Calculated properties

ordered MgGe0.5Si0.5O3(010) slab (space group No. 14), 5.0 Å thick / PBEsol+D3(BJ) / electron affinity 3.1 eV